Crystal	Symmetry	Theory	Cell volume per atom [Å³/atom]
lead chromium osmium oxide Pb₂CrOsO₆	#225	r2SCAN	12.2